DFT results

Experimentally, K3CrF6 (phase not stated) has a formation enthalpy of -2977 kJ/mol, or -3.085 eV/atom. We ran r2SCAN+U on K3CrF6 [P21/c, #14] and found that its ΔE_f is -3.12 eV/atom. When Cs2TiN2 [Ibam, #72] is calculated with DFT (PBE), the ΔE_f is -0.59 eV/atom. When LaAsTe [P4/nmm, #129] is calculated with DFT (PBE), the ΔE_f is -1.23 eV/atom. We ran HSE06 hybrid DFT on Pb2ZrTiO6 [P4mm, #99] and found that its ΔE_f is -2.45 eV/atom. When NaVO(AsO4) [P21/c, #14] is calculated with r2SCAN meta-GGA, the ΔE_f is -2.07 eV/atom. We ran r2SCAN meta-GGA on Li2BaSrH6 [Fm-3m, #225] and found that its ΔE_f is -0.61 eV/atom. We ran r2SCAN+D4 on Al2(CN2)3 [C2/m, #12] and found that its ΔE_f is -0.54 eV/atom. We ran r2SCAN meta-GGA on Li4HgO3 [P-1, #2] and found that its ΔE_f is -1.59 eV/atom. When Rb2KFeF6 [Fm-3m] is calculated with r2SCAN+U, the ΔE_f is -2.95 eV/atom. We ran r2SCAN meta-GGA on ThSnI [P4/nmm, #129] and found that its ΔE_f is -0.73 eV/atom. We ran DFT (PBE) on Hf2RhPd2Si2 [Pbam] and found that its ΔE_f is -0.89 eV/atom. Experimentally, GeP (C2/m) has a formation enthalpy of -21 kJ/mol, or -0.109 eV/atom (298.15 K). We ran r2SCAN meta-GGA on tetragonal GeP [I4mm] and found that its ΔE_f is 0.08 eV/atom. We ran r2SCAN+rVV10 on GdGaI [P-3m1] and found that its ΔE_f is -1.20 eV/atom. We ran r2SCAN meta-GGA on V2PtN [P63/mmc, #194] and found that its ΔE_f is -0.94 eV/atom. We ran r2SCAN meta-GGA on Cu6S5 [P-3m1, #164] and found that its ΔE_f is -0.17 eV/atom. We ran r2SCAN meta-GGA on Tl2AlF4 [I4/mmm, #139] and found that its ΔE_f is -2.67 eV/atom. When RbAgThTe3 [Cmcm, #63] is calculated with DFT (PBE), the ΔE_f is -1.02 eV/atom. We ran r2SCAN+D4 on hexagonal Sb2Te and found that its ΔE_f is -0.06 eV/atom. We ran r2SCAN meta-GGA on MgCrF6 [R-3] and found that its ΔE_f is -3.17 eV/atom. We ran r2SCAN meta-GGA on chalcopyrite MgGeP2 and found that its ΔE_f is -0.40 eV/atom. We ran DFT (PBE) on cryolite-type Na3DyCl6 and found that its ΔE_f is -2.05 eV/atom. When ScReSi [P-62m, #189] is calculated with r2SCAN meta-GGA, the ΔE_f is -0.64 eV/atom. We ran r2SCAN meta-GGA on LiCrVF6 [P-31c, #163] and found that its ΔE_f is -3.13 eV/atom. When SiPN [Pnma, #62] is calculated with HSEsol, the ΔE_f is -0.67 eV/atom.